DFT results

LAK run on monoclinic CsH2PO4 (P21/m, #11), +3.38% shear strain between [001] and [010] finished: mean electron effective mass = 0.46 electron masses
LDA run on WS2 (P63/mmc, #194), +1.2% biaxial strain in the (0001) plane finished: mean electron effective mass = 0.53 electron masses
r2SCAN run on Cs2PbF6 (Fm-3m, #225), at 1 GPa finished: mean electron effective mass = 1.09 electron masses
PBE run on Pb5SSe4 (Immm), +3.6% uniaxial strain along [001] (remark: doubtful: the gap is so narrow that the bands may be inverted) finished: mean electron effective mass = 0.14 electron masses
PBE run on Pb2YTaS6 (C2/m), on the lattice of Pb2BiTaS6 finished: mean electron effective mass = 0.47 electron masses
GLLB-SC run on GeF2 (P212121, #19), -4.5% biaxial strain in the (100) plane finished: mean electron effective mass = 0.90 electron masses
PW91 run on Ga3InO6 (R3) finished: mean electron effective mass = 0.19 electron masses
r2SCAN run on akimotoite (MgSiO3) (R-3, #148), at 2.5 GPa finished: mean electron effective mass = 0.41 electron masses
PBEsol run on GeSi11 (Pmm2, #25), +1% uniaxial strain along [010] finished: mean electron effective mass = 0.26 electron masses
PBE run on ordered Sn0.25Ge0.75O2 (Pmmm, #47), -1.5% biaxial strain in the (001) plane finished: mean electron effective mass = 0.21 electron masses
PBE+rVV10L run on ordered In0.5Ga0.5S (P-6m2, #187), +2% biaxial strain in the (0001) plane finished: mean electron effective mass = 0.14 electron masses
PBEsol run on Cs2InBiF6 (Fm-3m) finished: mean electron effective mass = 0.41 electron masses
r2SCAN+D3(BJ) run on In4Te2SeS (P3m1, #156) finished: mean electron effective mass = 0.11 electron masses
PBE run on Bi2ScAlO6 (P4/mmm) finished: mean electron effective mass = 0.19 electron masses
LDA run on K5CuSb2 (R-3m, #166), -2.4% biaxial strain in the (0001) plane finished: mean electron effective mass = 0.19 electron masses
LDA run on AlBN2 (Amm2, #38) finished: mean electron effective mass = 0.46 electron masses
PBEsol run on GeCO4 (F-43m, #216) finished: mean electron effective mass = 0.58 electron masses
PBEsol run on ordered Sn0.25Si0.75O2 (P2/m, #10), +1.5% uniaxial strain along [001], other dimensions held finished: mean electron effective mass = 0.40 electron masses
revTPSS run on LiBr2F (P4/mmm, #123) finished: mean electron effective mass = 0.38 electron masses
PBEsol run on Li8GeO6 (R-3) finished: mean electron effective mass = 0.65 electron masses
PBE run on BaSrHf2O6 (Amm2, #38) finished: mean electron effective mass = 0.58 electron masses
PBEsol run on Sc2In3Al2N7 (R3m, #160), +1.5% uniaxial strain along [0001], other dimensions held finished: mean electron effective mass = 0.50 electron masses
LDA run on CdZnSn2O6 (R3, #146) finished: mean electron effective mass = 0.15 electron masses
PBEsol run on chalcopyrite MgSiN2, +1% uniaxial strain along [001] finished: mean electron effective mass = 0.42 electron masses
PBEsol run on K2Sn2Se5 (C2/c), at 1.5 GPa finished: mean electron effective mass = 0.49 electron masses
PBE+D3 run on ordered CdS0.875Se0.125 (P3m1, #156) finished: mean electron effective mass = 0.12 electron masses
SCC-DFTB (tight binding) run on C (Ia-3, #206), +2.4% biaxial strain in the (110) plane, other dimensions held finished: mean electron effective mass = 0.53 electron masses [experiment: unstrained C (diamond, Fd-3m): electron mass = 0.386 m_e (single crystal, conductivity, time-resolved cyclotron resonance)]
PBE run on CuBiF4 (R-3m, #166), at 10 GPa finished: mean electron effective mass = 1.02 electron masses
r2SCAN run on LiLaSb2O7 (I-4m2, #119) finished: mean electron effective mass = 0.31 electron masses
PBE+U run on SrAl2ZrO6 (I-42m, #121) finished: mean electron effective mass = 1.29 electron masses
PBE run on K3RbNa4Se4 (P-43m, #215) finished: mean electron effective mass = 0.28 electron masses
PBE run on InGaPAs (I212121, #24) finished: mean electron effective mass = 0.02 electron masses